Computed values

Task: estimate the HSE06 with r2SCAN's spin-orbit shift result for a bismuth oxychloride/tin disulfide heterobilayer.
Answer: calculated lower sheet's gap 2.46 eV and calculated upper sheet's gap 3.51 eV

Q: What does HSE06 with r2SCAN's spin-orbit shift give for a WSi2N4/MoTeSe heterobilayer?
A: The calculated lower sheet's gap is 1.59 eV and the calculated upper sheet's gap is 2.73 eV.

Task: estimate the HSE06 with r2SCAN's spin-orbit shift result for an In2Se3-tet/hafnium diselenide heterobilayer.
Answer: calculated lower sheet's gap 1.13 eV and calculated upper sheet's gap 1.50 eV

Q: What does HSE06 with r2SCAN's spin-orbit shift give for YOI on PtSe2?
A: The calculated lower sheet's gap is 1.74 eV and the calculated upper sheet's gap is 4.44 eV.

Q: What does HSE06 with r2SCAN's spin-orbit shift give for a phosphorene/ZrSSe heterobilayer?
A: The calculated lower sheet's gap is 1.38 eV and the calculated upper sheet's gap is 1.55 eV.

Q: What does HSE06 with r2SCAN's spin-orbit shift give for a lead(II) oxide/molybdenum ditelluride heterobilayer?
A: The calculated lower sheet's gap is 1.37 eV and the calculated upper sheet's gap is 3.56 eV.

Task: estimate the HSE06 with r2SCAN's spin-orbit shift result for a MgAl2Se4/tin disulfide heterobilayer (remark: unreliable, as it has next to no gap).
Answer: calculated lower sheet's gap 2.46 eV and calculated upper sheet's gap 2.10 eV

Q: What does HSE06 with r2SCAN's spin-orbit shift give for a tin monoxide/molybdenum diselenide heterobilayer?
A: The calculated lower sheet's gap is 1.79 eV and the calculated upper sheet's gap is 3.96 eV.